DFT results

Formula	Case	Method	Remark	Result
Co(CH₂CHCH₂)(CO)₃* → Co(CH₂CHCH₂)(CO)₂* + CO* on the (100) face of CoSi, Co/Si-terminated, with 15.4 H nm⁻² preadsorbed	supercell area of 1.56 nm²	optB88-vdW//rev-vdW-DF2	the same calculation in rev-vdW-DF2 missed its lab check on clean surfaces' barriers	energy of the transition state relative to the gas-phase reactant -0.47 eV
reaction Ru(CH2CHCHCH2)(PhEt)* → Ru(cyclo[C(CHCH3)CHCHCHCHCH])(CH2CHCHCH2)* + H* on Ru(0001) precovered with 5.0 O per nm²	1.59 nm² cell, PhEt: ethylbenzene	r2SCAN+rVV10//rev-vdW-DF2	the same calculation in rev-vdW-DF2 missed its lab check on clean surfaces' barriers	energy of the transition state relative to the gas-phase reactant -2.70 eV; energy of the transition state less that on the clean surface, both relative to the gas 0.75 eV
SiHCl₃* → SiHCl₂* + Cl* on CoSi₂(111), Si-terminated, 6.3 CH₂CHCH₂ nm⁻² precoverage	supercell area of 1.12 nm²	RPBE//rev-vdW-DF2	the surface itself rearranges; the search may have missed a lower arrangement of the layer; the barrier may be too low, as DFT didn't follow the whole path	energy of the transition state relative to the gas-phase reactant 4.70 eV
the reaction Rh(hfac)(CO)2* → Rh(hfac)(CO)* + CO* on Rh(111) precovered with 11.4 Al per nm²	1.57 nm² cell, hfac: hexafluoroacetylacetonate	optB88-vdW//rev-vdW-DF2	the same calculation in rev-vdW-DF2 missed its lab check on clean surfaces' barriers; the layer has a lower arrangement that the search missed; the surface itself rearranges; the search may have missed a lower arrangement of the layer	energy of the transition state relative to the gas-phase reactant -5.01 eV
dissociation of AlH(CH₃)₂* into AlH(CH₃)* and CH₃* on the Al-terminated RuAl(100) slab precovered by CO at 11.2 per nm²	supercell area of 1.07 nm²	rev-vdW-DF2	this method missed its lab check on clean surfaces' barriers; the layer rearranges into a higher form than its reference, and a lower one may exist; the barrier may be too low, as DFT didn't follow the whole path	energy of the transition state relative to the gas-phase reactant 1.67 eV
reaction Ir(C2H4)2(acac)* → Ir(CH3C(O)CC(CH3)O)(C2H4)2* + H* on Ir(211) precovered with 2.2 B per nm²	1.82 nm² cell, acac: acetylacetonate	optB88-vdW//rev-vdW-DF2	the same calculation in rev-vdW-DF2 missed its lab check on clean surfaces' barriers	energy of the transition state relative to the gas-phase reactant -2.42 eV; energy of the transition state less that on the clean surface, both relative to the gas -0.12 eV
the reaction TiBr4* → TiBr3* + Br* on Al-terminated Al3Ti(110) precovered with 17.1 Al per nm²	1.4 nm² cell	RPBE//rev-vdW-DF2	DFT didn't follow the whole path	energy of the transition state relative to the gas-phase reactant 0.30 eV
SiHCl₃* → SiCl₃* + H* on Br-precovered, Si-terminated TaSi₂(101̄2) (7.9 Br/nm²)	supercell area of 1.53 nm²	optB88-vdW//rev-vdW-DF2	the same calculation in rev-vdW-DF2 missed its lab check on clean surfaces' barriers; the layer has a lower arrangement that the search missed; the barrier may be too high, as the path starts above the reactants' lowest state; the surface itself rearranges; the layer rearranges into a higher form than its reference, and a lower one may exist; may include a further rebuilding of the surface	energy of the transition state relative to the gas-phase reactant 1.70 eV
Al(CH₃CH(CH₂)CH₃)2(Cp)(a) → Al(CH₃CH(CH₂)CH₃)(Cp)(a) + CH₃CH(CH₂)CH₃(a) on aluminum-terminated Ni₂Al₃(101̄1)	-	r2SCAN+rVV10//rev-vdW-DF2	the same calculation in rev-vdW-DF2 missed its lab check	energy of the transition state relative to the gas-phase reactant -1.79 eV
reaction RhCl(CO)₂* → Rh(CO)₂* + Cl* on Si-terminated MnP-type RhSi(011) (axes b < a < c) precovered with 20.2 Rh per nm²	supercell area of 1.58 nm²	optB88-vdW//rev-vdW-DF2	the same calculation in rev-vdW-DF2 missed its lab check on clean surfaces' barriers; the surface itself rearranges	energy of the transition state relative to the gas-phase reactant -4.75 eV
reaction Ti(N(CH3)2)3(Cp)* → Ti(cyclo[CCHCHCHCH])(N(CH3)2)3* + H* on Si/Ti-terminated C54-TiSi2(131) (axes a < b < c)	-	r2SCAN+rVV10//rev-vdW-DF2	the same calculation in rev-vdW-DF2 missed its lab check; the barrier may be too low, as DFT didn't follow the whole path	energy of the transition state relative to the gas-phase reactant -2.01 eV
the reaction MoH2Cp2* → MoH2(cyclo[CCHCHCHCH])(Cp)* + H* on Mo(321) precovered with 10.8 O per nm²	1.67 nm² cell	optB88-vdW//rev-vdW-DF2	the same calculation in rev-vdW-DF2 missed its lab check on clean surfaces' barriers; the barrier may be too low, as DFT didn't follow the whole path; the path may rise further; only an estimate, as no saddle converged	energy of the transition state relative to the gas-phase reactant -1.07 eV